amorphous InGaZnO4 cooled from the melt at 3 K/ps, H atom (neighbours In at 1.85 Å (which has 5 O), In at 2.04 Å (5 O); nearest O at 2.44 and 2.69 Å) at an O vacancy holding one H (charge +1; as H on metal; the missing O was bonded to 3 In; nearest metals In at 1.9 Å, In at 2.2 Å, In at 2.3 Å, Ga at 2.9 Å and Ga at 3.5 Å) by r2SCAN (remark: such values missed their lab check, which had only other elements; a learned potential made the glass) → ²H quadrupole coupling constant C_Q 0.059 MHz, electric field gradient asymmetry parameter 0.22